Computed values

We ran optB88-vdW//r²SCAN+rVV10 on the reaction O-[C3H9Si]* + Ta(NMe2)5 → O-Ta(NMe2)4* + [C3H9Si]NMe2 (Ta(NMe2)5 = pentakis(dimethylamido)tantalum) at a full inhibitor layer of (dimethylamino)trimethylsilane (bound by SiMe3(NMe2) + H* → SiC3H9* + C2H7N; 0.7 per nm²) on methylated amorphous SiO2 (a model of SiOCH), with 2.8 Si-CH3 and 1.4 OH per nm² (1.45 nm² cell) (remark: not checked against measurements; a higher saddle may lie on the way; from a constrained structure, not a true saddle; one patch of a glass that a learned potential made; the slab may have a lower form) and found that its transition-state energy (relative to the separated reactants) is 1.56 eV and its activation barrier (from the adsorbed state) is 2.68 eV. We ran PBEsol + Boltzmann transport with a constant mean free path on D019 MgCd3 (r2SCAN structure) (remark: not checked against measurements) and found that its transverse orbital magnetoresistance Δρ/ρ (averaged over three axes, with field times mean free path at 100 T nm) is 5.4 %, its transverse orbital magnetoresistance Δρ/ρ (averaged over three axes, with field times mean free path at 1000 T nm) is 110 %, its longitudinal orbital magnetoresistance Δρ/ρ (averaged over three axes, with field times mean free path at 100 T nm) is 3.1 % and its longitudinal orbital magnetoresistance Δρ/ρ (averaged over three axes, with field times mean free path at 1000 T nm) is 44 %. When O in place of one Co atom in the top plane of the ferromagnetic Co(0001) surface (O relaxes off the site) is calculated with rev-vdW-DF2 (remark: this method missed its lab check on pure metals; metastable, as the impurity lies lower away from the site), the substitution energy (O taken from gaseous H2O minus H2, Co returned to ferromagnetic solid Co) is 1.13 eV and the segregation energy (from the like site 4.0 Å deep, negative if this site is favored) is -1.91 eV. When a Mg_C center in 3C-silicon carbide (No. 216) (charge +4, Mg relaxed off the site, like an interstitial beside a vacancy, no free-carrier scattering, 1e20 defects/cm³) is calculated with HSE06 (partly with r²SCAN force constants) + T-matrix and Boltzmann transport (remark: the same calculation in r2SCAN missed its lab check on dopants that give free carriers; the defect's scattering is probably a little low; may not be converged in the phonon mesh; from a small supercell, whose images affect the defect strongly), the reduction of the lattice thermal conductivity at 300 K is 66 % and the added thermal resistivity at 300 K is 3.6 m K/kW. When the gas-phase electron-impact dissociative ionization e + Te(OH)2 → Te(OH)⁺ + OH + 2e is calculated with r²SCAN-D4//ωB97X-D3(BJ) (remark: not checked against measurements), the thermochemical threshold energy at 0 K is 11.32 eV. When H transfer from H2O* to Me-amd* to form HMe-amd* and OH* on Ni(111) (HMe-amd: N,N'-dimethylacetamidine, Me-amd: N,N'-dimethylacetamidinate) is calculated with rev-vdW-DF2, the O-H distance in the transition state (breaking bond) is 1.24 Å, the N-H distance in the transition state (forming bond) is 1.28 Å, the magnitude of the transition state's imaginary frequency (rigid slab) is 960 cm-1, the net Bader charge on the adsorbate in the transition state is -0.70 e and the zero-point correction to the forward barrier is -0.11 eV. We ran transition-state theory on r²SCAN+rVV10 on the reaction Hf(NMe2)4 → C8H23HfN4* + H* (by C-H scission; Hf(NMe2)4 = tetrakis(dimethylamido)hafnium) at a full inhibitor layer of 1,2,4-triazole (bound by triazole → C2H3N3*; 2.7 per nm²), less one molecule per cell, on W (110), bare (1.48 nm² cell, gas at 10 Pa) (remark: not checked against measurements; with estimated vibrations) and found that its log10 of the net rate per site in s⁻¹, ignoring competing reactions (150 °C) is 3.7, its log10 of the net rate per site in s⁻¹, ignoring competing reactions (250 °C) is 4.1 and its log10 of the net rate per site in s⁻¹, ignoring competing reactions (350 °C) is 3.9. When electron-impact ion-pair formation from gas-phase TaFCl4 giving TaCl4⁺ and F⁻ is calculated with B2GP-PLYP-D3(BJ)//ωB97X-D3(BJ) (remark: not checked against measurements), the thermochemical threshold energy at 0 K is 9.07 eV.